DFT results

Formula & Symmetry & System & Theory & Remark & Result \\
\hline
Pt4SeS3Te4 & - & sheet & GGA-PBE & doubtful & directionally averaged hole effective mass (harmonic mean) 2.033 mₑ \\
tantalum tungsten sulfide (TaWS$_4$) & P$\bar{6}$m2, No. 187 & Bi atom occupying a Ta lattice site, 1 in 4 & PET-MAD-S 1.6 (machine-learned potential) & doubtful: it includes the strain energy of another functional's geometry & energy of substitution 5.27 eV \\